First-principles data

Ag1 Ni2 Sn4 (R-3m) by r2SCAN -> elastic shear modulus 42.4 GPa, Young's modulus E 110 GPa, Poisson's ratio ν 0.30, mass density 8.37 g/cm^3, bulk modulus of elasticity 90.7 GPa, universal elastic anisotropy (A_U) 0.22
Li2AgPb (F-43m) by r2SCAN -> absorptive part of the interband relative permittivity at 0.5 eV 17, absorptive part of the interband relative permittivity at 0.75 eV 11, absorptive part of the interband relative permittivity at 1 eV 18, absorptive part of the interband relative permittivity at 1.25 eV 7.3, absorptive part of the interband relative permittivity at 1.5 eV 3.7, absorptive part of the interband relative permittivity at 2 eV 1.5
Fr2 Mn1 Po2 (Ibam) by r2SCAN+rVV10 shifted to the HSE06 gap -> n (E ∥ a, λ = 589 nm) 2.54, index of refraction for b-polarized light (589 nm) 2.55, RI at 589 nm (along c) 2.72
K3U2ZrO9 (P3m1) by r2SCAN+U -> DOS effective mass m_d* of the conduction band 28 m_0, effective density of states at the conduction band edge at 300 K 3.7e+21 per cm³, spacing of the two lowest conduction bands in the spin channel of the CBM 0.44 eV, energy separation to the opposite-spin conduction band minimum 0.03 eV, valence band DOS mass 26 m_0, N_V (300 K) 3.3e+21 per cm³
Al1 Mg1 Pt2 Sr2 (Ibam) by r2SCAN -> minimum Pt–Al interatomic distance 2.54 Å, minimum Mg–Pt interatomic distance 2.71 Å, minimum Sr–Pt interatomic distance 3.18 Å
Co1 Ge1 Li1 (P4/nmm) by r2SCAN -> absorptive part of the interband relative permittivity at 0.5 eV 10, absorptive part of the interband relative permittivity at 0.75 eV 18, absorptive part of the interband relative permittivity at 1 eV 19, absorptive part of the interband relative permittivity at 1.25 eV 19, absorptive part of the interband relative permittivity at 1.5 eV 31, absorptive part of the interband relative permittivity at 2 eV 18
Rb4Au3Cd (Pmm2) by r2SCAN -> L* (CIELAB colour) 62, redness (a*) -5, CIE 1976 b* coordinate -3, C* value in CIELAB color space 6
In4 Sn1 (C2/m) by r2SCAN -> main component V_zz of the EFG tensor at Sn 7.63 ×10²¹ V/m², Sn quadrupolar asymmetry parameter η_Q 0.19